With hybrid DFT (HSE06), we obtain for cobalt nitride (Co6N) (P-31m) a lowest optical phonon frequency at Γ (imaginary shown as negative) of 84.25 1/cm.